{"formula": "FeOsU₂", "sg": "#198", "xc": "r²SCAN", "incompressibility [GPa]": 149}